Computed values

r2SCAN+rVV10 predicts that I2SnSr3 in C2/m, #12 has a mean atomic volume of 40 Å^3/atom. HSE06+D3 predicts that F4Ge7Se12 in I-4, #82 has a theoretical band gap of 2.1 eV. RPBE gives the (12-31) surface of Mg2Fe3Ni9P7 in P-6 an E_ads(O) from RPBE of -0.22 eV, an E_ads(C) from RPBE of 2.70 eV and a RPBE adsorption energy difference E_ads(C) − E_ads(O) of 2.92 eV. r2SCAN gives Ir2Al9 in P21/c (elements: metals) a lowest antisite pair formation energy of 2.47 eV. the study of a defect (r2SCAN, against HSE06's band edges) predicts that a Ca(La) center in Ba3La4O9 in R3, #146 has a formation energy of the dopant with the Fermi level at midgap of -0.41 eV. the study of a defect (r2SCAN, against HSE06's band edges) gives a H(i) center in BeTe in P6_3mc, #186 a defect formation energy (DFE) with EF at the center of the band gap, under defect-favoring growth conditions of 1.79 eV. PBEsol gives O12Ru2Sr7 in Pbam, #55 a shear elastic modulus of 48 GPa and a Young's modulus of 125 GPa. r2SCAN predicts that AlB6GdNO17Sr5Y in P1, #1 has a shear elastic modulus of 48 GPa and a Young's modulus of 123 GPa. r2SCAN+U gives LiMg5NiO8Sc in P4/mmm, #123 a theoretical density of 3.98 g/cm³ and an energy relative to competing phases of 24 meV atom⁻¹. r2SCAN+rVV10 predicts that H2RbS3 in C2, #5 has a magnetic moment per atom of 0.0 Bohr magnetons per atom. r2SCAN+rVV10 predicts that InO14P2Sb3 in P1, #1 has a mean atomic volume of 12 Å^3/atom. an optimally tuned hybrid (PBE-based, with a spin-orbit correction) gives Cu2Se2SiTe2Zn in C2, #5 a theoretical Eg^dir − Eg (optimally tuned hybrid) of 0.00 eV.